Calculated properties

reaction of adsorbed 1-dimethylamino-2-propoxide with HCOOH* to form adsorbed 1-dimethylamino-2-propanol and HCOO* on Ni(111), Hdmap: 1-dimethylamino-2-propanol, dmap: 1-dimethylamino-2-propoxide
functional: optB88-vdW//rev-vdW-DF2
remark: the same calculation in rev-vdW-DF2 missed its lab check; no saddle was found on the path
peak energy of the proposed reaction pathway with respect to the separately adsorbed reactants: 0.42 eV

ALD surface step RhCl(CO)$_2$* + Al* → Rh(CO)$_2$* + AlCl* on Rh(111) with 11.9 nm⁻² of preadsorbed Al, 1.01 nm² cell
functional: r2SCAN+rVV10//rev-vdW-DF2
remark: the same calculation in rev-vdW-DF2 missed its lab check on clean surfaces' barriers; a bond is so stretched that an adsorbate may be little more than its pieces; an adsorbed state may be short-lived; it may split as it lands; the surface itself rearranges; the layer rearranges into a higher form than its reference, and a lower one may exist; the search may have missed a lower arrangement of the layer; the barrier may be too low, as DFT didn't follow the whole path; no saddle, as the path falls straight to the products; the slab's lower magnetic state isn't used; the top lies below the separated reactants or products
peak energy of the proposed reaction pathway with respect to the separately adsorbed reactants: -0.12 eV